First-principles data

Within r²SCAN, Sb$_\text{N}$ in beta-Si$_{3}$N$_{4}$ (No. 176) (N site (3 × Si, 1.73–1.74 Å), q = 0) (remark: such values missed their lab check) is found to have a N 1s BE(defective) − BE(pristine), initial state only, 2-atom mean for the lower-valued of 2 kinds of site at 2.9 Å from the defect centre of -0.27 eV, an initial-state N 1s core-level binding energy shift relative to the pristine crystal, averaged over 2 atoms at 2.9 Å from the defect center (higher value of 2 inequivalent site types at that distance) of -0.08 eV, a mean initial-state N 1s binding energy shift of 2 atoms at 3.1 Å from the defect centre, relative to the pristine crystal of 0.07 eV, a N 1s binding energy shift relative to defect-free bulk in the initial-state approximation (single atom 3.2 Å from the defect centre) of 0.17 eV, a mean initial-state N 1s binding energy shift of 2 atoms at 3.3 Å from the defect centre, relative to the pristine crystal of 0.17 eV and a N 1s binding energy shift relative to defect-free bulk in the initial-state approximation (single atom 3.6 Å from the defect centre) of 0.21 eV.

Within r²SCAN, the N$_\text{i}$-N$_\text{i}$ associate in wurtzite GaN (No. 186) (in the q = +2 charge state) (remark: such values missed their lab check) is found to have a N 1s binding energy shift relative to defect-free bulk in the initial-state approximation (single atom 3.9 Å from the defect centre) of 0.97 eV.